Simulation summary

At the AM05 level, the (10-10) La3Pt2CuIn3 surface (P-62m) (20.0 Å thick) (remark: doubtful: it includes the strain energy of another functional's geometry) shows a specific surface energy of 1.3 J/m2. According to DFT (PBEsol), MnNiSn (F-43m) has an a of 5.784 angstrom. At the DFT (PBEsol) level, an atomically thin sheet of Ge2Si10H3 (H → Cl in the outermost H layer) shows a valence band maximum below the vacuum level of 5.6 eV. According to DFT (PBEsol), MoRu3Al2 (P4/mmm) has an electronic density of states near the Fermi level (within about 0.4 eV) of 0.633 states/eV per atom. According to HISS, a (11-20) slab of potassium hexafluoroiridate(V) (R-3m) (3.8 Å thick) has a largest local magnetic moment (spin contribution) of 1.191 Bohr magnetons. At the SOGGA11 level, a neutral Ni-site vacancy (next to 2 Fe, 8 Ni and 2 Pt) in MnFePt2Ni12 (P4/mmm) (32-atom simulation cell) (remark: doubtful: the average over energy may be far from the value at the Fermi level itself, and can even change the other way) shows a spin polarization near EF of -28.11 %. At the DFT (PBEsol) level, NbZn7Se8 (P-4m2) (far pair) (remark: doubtful: the moment doesn't fit the electron count, so bands are partly filled on this k-mesh) shows a net magnetic moment of the simulation cell (spin only) of 5.857 Bohr magnetons and a largest local magnetic moment (spin contribution) of 1.636 Bohr magnetons. According to MS-B86bl, the (010) chromium diarsenide surface (Cmc2_1) (5.7 Å thick) has a magnetization M of 1.0 μB per atom. At the HSE03 level, Ti2Pd2GaBi (I-42d) shows a calculated band-gap energy of 0.6 eV. According to r²SCAN+D3(BJ), substitutional S on the N site (site 2 of 3) in Hf3Zr2TiN6 (P-3m1) (1 out of 24) (remark: doubtful: it includes the strain energy of another functional's geometry) has a substitution energy of 2.6 eV. At the r2SCAN meta-GGA level, substitutional Bi on the Sn site in ordered Sn0.125Ge0.875 (C2/m) (1 out of 4) shows an electronic density of states near the Fermi level (within about 0.4 eV) of 0.148 states/eV per atom. At the r2SCAN meta-GGA level, a film, in (110) orientation, of Mg2Sc2MnS6 (around 10 Å in thickness, indices relative to the ordered structure's axes, outermost S exchanged for O) shows a calculated band-gap energy of 1.6 eV. At the PET-OMat-S+D3(BJ) (machine-learned potential) level, Cs2TiClBr5 (I4mm) shows an elastic stiffness constant C44 of 8.15 GPa, a Poisson's ratio from the Hill-averaged bulk and shear moduli of 0.282, a polycrystalline longitudinal sound velocity of 2.243 km/s, an isotropic aggregate VS of 1.235 km/s and a θD from elastic constants of 127.0 K. According to MS0, the (001) TlO4Br surface (Pnma) (7.6 Å thick) has a valence band maximum below the vacuum level of 7.8 eV. At the r2SCAN meta-GGA level, the (100) ScRuCoP2 surface (I-4m2) (3.8 Å thick) (remark: doubtful) shows an electronic density of states near the Fermi level (within about 0.2 eV) of 0.426 states/eV per atom. According to HSE06 hybrid DFT, substitutional Cr on the Si site in thortveitite-type yttrium pyrosilicate (16.7% Cr doping) has a calculated largest energy gap near the Fermi level of 4.117 eV, a calculated HOMO-LUMO energy gap ΔEHL of 4.117 eV, a net magnetic moment of the simulation cell (spin only) of 2 Bohr magnetons and a largest local magnetic moment (spin contribution) of 1.619 Bohr magnetons.